Simulation summary

Formula, Symmetry, Case, Functional, Remark, Result
B3 Ho1 Li6 O9, P21/c, "substitutional F impurity at the O site, 4e site at (0.41, 0.55, 0.32), most favorable growth conditions for the defect", r2SCAN with HSE06 band edges, -, formation energy (E_F = E_g/2) 1.05 eV
Al2 Ga3 P3 S3, Pmm2, "substitutional F impurity at the S site, 1b (0, 0.5, 0.22)", r2SCAN with HSE06 band edges, -, number of unpaired electrons in the +1 charge state 0.00; number of unpaired electrons in the 0 charge state 1; number of unpaired electrons in the -1 charge state 0.00
Ag1 La1 O1 S1, P4/nmm, "substitutional Mg impurity at the La site, at the chemical potential limit most favorable to the defect", r2SCAN with HSE06 band edges, "The perfect crystal gains by a distortion that a defect or a carrier set off in another calculation, so it is probably unstable at 0 K, and these numbers are for the undistorted form", formation energy (E_F = E_g/2) 1.03 eV
Lu2 O7 Si2, C2/m, "vacancy-mediated Lu self-diffusion, ion charge: 3, path: the easiest", HSE06 on a learned potential's paths, -, barrier height for migration 1.44 eV
F1 La1 Se1, P63/mmc, substitutional Zr impurity at the La site, r2SCAN with HSE06 band edges, further charges may be stable, number of unpaired electrons in the +1 charge state 0.00; number of unpaired electrons in the 0 charge state 1
Al2 Ga1 N3, Cm, "missing Al atom, position 2a, x/a = 0.39, y/b = 0, z/c = 0.28", HSE06 hybrid DFT, -, triple acceptor level (2−/3−) above E_v 2.57 eV; triple acceptor level (2−/3−) below E_c 2.12 eV
clinoenstatite (MgSiO3), P21/c, "substitutional Al impurity at the Si site, crystallographic site 4e, x/a = 0.05, y/b = 0.16, z/c = 0.82", r2SCAN with HSE06 band edges, -, acceptor level (0/−) above E_v 1.51 eV; acceptor level (0/−) below E_c 5.22 eV
MgZn3S4, P-43m, S on Zn's site, r2SCAN with HSE06 band edges, -, "zero-phonon line for hole capture in charge state -1 2.04 eV; relaxation energy E_rel (hole capture, initial charge -1) 0.93 eV; vertical emission energy for radiative hole capture by the -1 state 1.11 eV; 300 K emission peak width (FWHM) for capture of a VBM hole by the -1 charge state 0.53 eV"
N2 O1 Si2, Cmc21, O antisite on the N site next to a N antisite on the O site, r2SCAN meta-GGA, -, association energy (> 0 is attractive) for (N_O-O_N)^• from N_O^× + O_N^• 0.07 eV; association energy (> 0 is attractive) for (N_O-O_N)^× from N_O′ + O_N^• 1.03 eV; association energy (> 0 is attractive) for (N_O-O_N)′′ from N_O′ + O_N′ 0.09 eV
Mo1.25V3.75Si3, I4/mcm, disordered solid solution, r2SCAN meta-GGA, -, volume per atom 13.2 Å^3/atom
Al1 In2 N3, Cmc21, "substitutional C impurity at the N site, 8b (0.15, 0.18, 0.6)", r2SCAN with HSE06 band edges, -, acceptor level (0/−) above E_v 1.24 eV; acceptor level (0/−) below E_c 0.82 eV
Ba3In2O6, I4/mmm, "K on Ba's site, site 4e at 0 0 0.18", r2SCAN with HSE06 band edges, further charges may be stable, 300 K emission peak width (FWHM) for capture of a CBM electron by the 0 charge state 0.51 eV
B36 C1 Si9 Y2, Cm, "(20-1)-oriented surface, terminated by half a layer of Y, with Si3B3C beneath", r2SCAN meta-GGA, -, electron work function 4.05 eV
CsPd2Bi2, C2/m, "neutral Cs vacancy, Cs-rich", r2SCAN+rVV10, -, ΔE_f 2.18 eV
SiO2, -, "Cr migration by the interstitial mechanism, α-quartz, charge +2, unpaired electrons: 4", CCSD(T) embedded in RPA+, this method missed its lab check, migration barrier along [0 0 1] 0.47 eV
K2PtCl6-type Rb2ZrCl6, -, "(110)-oriented surface, terminated by half a layer of Cl, with Rb2ZrCl2 beneath", r2SCAN+rVV10, -, isotropic surface stress f (tensile positive) 0.0 N/m
Se8 Ti5, C2/m, -, r2SCAN meta-GGA, -, Ti–Se nearest-neighbor distance 2.50 Å
zinc-blende GaAs, F-43m, substitutional Cu impurity at the Ga site next to a substitutional C impurity at the As site, HSE06 hybrid DFT, shallow levels aren't counted, lowest stable charge state q_min -3 e
Ge1 Li1 Se2, P-1, "substitutional P impurity at the Se site, Wyckoff position 2i (0.29, 0.78, 0.4), at the chemical potential limit that most favours the defect", r2SCAN with HSE06 band edges, further charges may be stable, formation energy (E_F = E_g/2) 0.83 eV
hexagonal TaSi2, -, isolated Co solute atom, r2SCAN meta-GGA, it replaces Si, solution energy E_sol at solute saturation 1.72 eV; volume change ΔV 0.6 Å³ per solute atom; impurity moment μ_imp 1.6 Bohr magnetons
B2 S4 Sr1, P21/c, "missing S atom, crystallographic site 4e, x/a = 0.37, y/b = 0.6, z/c = 0.83", HSE06 hybrid DFT, further charges may be stable, transition level (2+/0) above E_v 1.66 eV; transition level (2+/0) below E_c 2.17 eV; acceptor level (0/−) above E_v 2.46 eV; acceptor level (0/−) below E_c 1.37 eV; double acceptor level (−/2−) above E_v 3.53 eV; double acceptor level (−/2−) below E_c 0.29 eV
C12H24INaO6, R-3, "(01-12)-oriented surface, terminated by 2 H (out of H3C), with H (out of H2C2O), C, C (out of HC), H and NaO2I beneath, from the bulk band edges", HSE06 hybrid DFT, -, VBM depth below vacuum 5.27 eV
beta-SrCN2, R-3m, N self-interstitial, HSE06 hybrid DFT, -, donor level (+/0) above E_v 0.94 eV; donor level (+/0) below E_c 3.44 eV; acceptor level (0/−) above E_v 2.15 eV; acceptor level (0/−) below E_c 2.23 eV; double acceptor level (−/2−) above E_v 3.75 eV; double acceptor level (−/2−) below E_c 0.64 eV
LaGaOS2, Pbcm, "La vacancy, in the growth that favours it most", r2SCAN with HSE06 band edges, further charges may be stable, formation energy (E_F = E_g/2) 0.33 eV
Sc1 Zn12, I4/mmm, "(100)-oriented surface, ScZn4-terminated, with Zn beneath", r2SCAN meta-GGA, -, electron work function 4.54 eV
Ge2 Pd2 Y1, I4/mmm, isolated S solute atom, r2SCAN meta-GGA, it replaces Ge, solution energy E_sol at solute saturation 2.17 eV; volume change ΔV -1.5 Å³ per solute atom
O6 Sb1 Sr2 Y1, P21/c, "Sr antisite on the Y site, at the chemical potential limit most favorable to the defect", r2SCAN with HSE06 band edges, -, formation energy in the +1 charge state with the Fermi level at the valence band maximum 1.49 eV; formation energy in the 0 charge state with the Fermi level at the valence band maximum 1.56 eV; formation energy in the -1 charge state with the Fermi level at the valence band maximum 2.72 eV
Cu1 Ir1 Sr2, R3m, -, r2SCAN+rVV10, -, layer thickness between outermost atomic planes 3.80 Å; layer strain upon isolation from the bulk 0.8 %; d_interlayer (bulk) 7.80 Å; min. interlayer contact length 4.61 Å
Ga1 Nb1 O6 Sr2, I4/m, Ga antisite on the Nb site, HSE06 hybrid DFT, -, double acceptor level (−/2−) above E_v 0.83 eV; double acceptor level (−/2−) below E_c 4.13 eV
MgGa2SnAs4, I-42m, "Sn on Ga's site, in the growth that favours it most", r2SCAN+rVV10 with HSE06 band edges, -, formation energy (E_F = E_g/2) -0.04 eV
Ti0.233Zr0.767C, Fm-3m, random alloy, r2SCAN meta-GGA, -, average Ti–C nearest-neighbor distance 2.27 Å; average Zr–C nearest-neighbor distance 2.33 Å
CdZn7Se8, F-43m, "Se on Zn's site, site 24g at 0.0 0.25 0.25", HSE06 hybrid DFT, further charges may be stable, double donor level (2+/+) above E_v 0.11 eV; double donor level (2+/+) below E_c 2.11 eV; donor level (+/0) above E_v 0.52 eV; donor level (+/0) below E_c 1.70 eV; transition level (0/2−) above E_v 1.83 eV; transition level (0/2−) below E_c 0.39 eV